Computed values

Crystal	Symmetry	System	Method	Result
Fe₇Al₂	P-3m1	-	r2SCAN+SOC	density of states within about 0.2 eV of the Fermi energy 0.510 states/eV per atom; maximum site-projected spin moment 2.615 Bohr magnetons; largest single-atom μ_orb (magnitude) 0.067 Bohr magnetons
HfRuVSi₂	I-4m2	-	PBEsol+SOC	density of states within about 0.2 eV of the Fermi energy 1.010 states/eV per atom; maximum site-projected spin moment 0.531 Bohr magnetons; largest single-atom μ_orb (magnitude) 0.013 Bohr magnetons
NbCu₂	I4/mmm	in the NbPt₂ lattice	vdW-DF	density of states within about 0.2 eV of the Fermi energy 1.187 states/eV per atom; avg. Fermi velocity vF 2.551 10⁵ m/s
RhNiCuAl₃	P4mm	-	LDA	density of states within about 0.2 eV of the Fermi energy 0.291 states/eV per atom